Formula, Case, Functional, Remark, Energy of mixing from InGaS2 and InGaSe2 as such sheets [meV/atom]
In2Ga2SeS3, 2D sheet, GGA-PBEsol, -, 9.480
In2Ga2Se3S, 2D sheet, PBEsol+D3, doubtful: it includes the strain energy of another functional's geometry, 10.18
InGaSeS, 2D sheet, PBE+D4, doubtful: it includes the strain energy of another functional's geometry, 2.361